Computed values

crystal  space group  method  calculated Eg^SOC [eV]
Hf-Ir compound HfIr  P2₁/m, no. 11  DFT-r2SCAN  0.00
Hf3InC2  P63/mmc  DFT-r2SCAN  0.00
cesium plutonium bromide Cs₂Pu₃Br₈  C2/m, no. 12  r2SCAN+rVV10  0.00
CoRhTe4  P2/m  DFT-HSE06  0.00
Ni-Pd-Pt-In compound NiPdPtIn  F-43m, no. 216  DFT-r2SCAN  0.00
magnesium palladium gold antimonide Mg₂Pd₄AuSb  R-3m, no. 166  DFT-HSE06  0.00
Mg4IrZn  I4/mcm  DFT-r2SCAN  0.00
Ca-Sc-Sn compound CaScSn₂  Amm2, no. 38  DFT-r2SCAN  0.00
Hf2B3  Cmcm  DFT-r2SCAN  0.00
rubidium platinum osmium oxide RbPtOsO₆  Imma, no. 74  DFT-r2SCAN  0.00
Hf3Pd2Al7  R-3m  DFT-r2SCAN  0.00
Ni-Pt-Cu compound Ni₈Pt₂Cu  C2/m, no. 12  DFT-r2SCAN  0.00
lanthanum bismuth selenide La₄BiSe₃  Pmmm, no. 47  r2SCAN+rVV10  0.00
Ca-Au-Zn compound CaAu₇Zn₅  Imm2, no. 44  DFT-r2SCAN  0.00
ytterbium tantalum boride YbTa₂B₆  P6/mmm, no. 191  DFT-r2SCAN  0.00
La₆Bi₂AsTe₃  C2/m, no. 12  r2SCAN+rVV10  0.00